DFT results

Compound, Case, Functional, Remark, Distance from the attacked Y to the leaving O [Å], Distance from the attacked Y to the molecule's N [Å], Distance from the molecule's N to the transferred H [Å], Distance from the leaving O to the transferred H [Å]
Y2Si2O7 (amorphous), "reaction Y-O + NH3 → Y-NH2 + H-O of one molecule with one Y-O bond, representative Y–O bond of 2.3 Å, attacked Y 7-coordinated by O, leaving O bonded to 4 Y at 98°, 105° and 125° to the bond, product state", r2SCAN+rVV10, a learned potential made the glass; other bonds change too; the attacked bond doesn't fully break, 2.51, 2.35, 4.98, 1.00